Formula	Space group	System	Functional	Result
RhNbO₄	P1̄, no. 2	gap: HSE06, wavelength: 589, thickness: 500	r2SCAN with independent particles and HSE06's gap, at long wavelengths	independent-particle refractive index in the long-wavelength limit 2.83; IPA birefringence Δn(0) in the static limit 0.184
CsTaO3	Pm-3m	-	r2SCAN+rVV10	crystal density 8.73 g/cc; atomization energy per atom 6.24 eV/atom
Ca₂MnGe₂	Cmcm, no. 63	-	r2SCAN	crystal density 4.10 g/cc; energy relative to competing phases 16 meV atom⁻¹; atomization energy per atom 3.69 eV/atom; D(EF) 0.26 per eV per atom
MgFe(OH)4	P-3m1	-	r2SCAN+rVV10	crystal density 3.09 g/cc; energy relative to competing phases 45 meV atom⁻¹
RbSbCl6	R-3	-	PBE	crystal density 2.59 g/cc; energy relative to competing phases 12 meV atom⁻¹; atomization energy per atom 2.60 eV/atom
NaVF3	Pnma	-	PBE	calculated Eg 1.12 eV
La₂NiCoO₆	R3̄, no. 148	-	r2SCAN	enthalpy of formation -2.53 eV/atom
TaNbO2N2	Pc	-	r2SCANh	V/N 10.6 A^3/atom
YInO3	P63/mmc	-	PBE	net spin moment 0.00 Bohr magnetons per atom
MgIrGa	Pnma, no. 62	-	r2SCAN	net spin moment 0.00 Bohr magnetons per atom
Zr₂FeH₅	Cmcm, no. 63	-	r2SCAN	site magnetic moment (max.) 1.48 μ_B; magnetic polarization J 0.00 T; absolute DOS spin polarization at EF 0.0 %; lowest energy among non-FM spin configurations, referenced to FM -68 meV per magnetic atom
Rb₂ZnSiS₄	C2, no. 5	-	r2SCAN+rVV10	enthalpy of formation -1.22 eV/atom
Rb₂Cr₃S₄	Cm, no. 8	transition: Néel	r2SCAN linear response, Monte Carlo	AFM transition temperature T_N from linear-response Jij 189 K
RbCdSb	P63/mmc	-	DD-RSH-CAM with spin-orbit coupling	calculated Eg 0.75 eV
BaCl₃	Pm3̄m, no. 221	no spin	PBE	enthalpy of formation -1.67 eV/atom
BaCrO3	P63/mmc	-	r2SCAN	net spin moment 0.40 Bohr magnetons per atom
Li₂NiW₂O₈	P1̄, no. 2	-	r2SCAN+U	crystal density 7.04 g/cc; energy relative to competing phases -9 meV atom⁻¹
FeOF	P31m	-	HSE06	enthalpy of formation -2.11 eV/atom
Lu₂Hf₃O₉	Cm, no. 8	-	PBE	enthalpy of formation -3.44 eV/atom
EuAc3O4S2	P3m1	-	r2SCAN	crystal density 7.59 g/cc; energy relative to competing phases 31 meV atom⁻¹; atomization energy per atom 6.24 eV/atom
CrGe₂O₆	Amm2, no. 38	-	r2SCAN+U	enthalpy of formation -1.95 eV/atom
CaCo₅	P6/mmm, no. 191	-	PBE	net spin moment 1.32 Bohr magnetons per atom
CsGaSn	P4/nmm, no. 129	-	a learned potential, on a structure that the potential relaxed and DFT didn't	mean atomic volume of the structure optimised with a machine-learned potential and not with DFT 33.58 A^3/atom; MLIP formation energy (MLIP-relaxed structure, no DFT relaxation) -0.241 eV/atom; MLIP energy above competing phases (MLIP-relaxed structure, no DFT relaxation) 35 meV atom⁻¹
MnFeF6	C2	-	r2SCAN+U	site magnetic moment (max.) 4.04 μ_B; magnetic polarization J 0.00 T; lowest energy among non-FM spin configurations, referenced to FM -62 meV per magnetic atom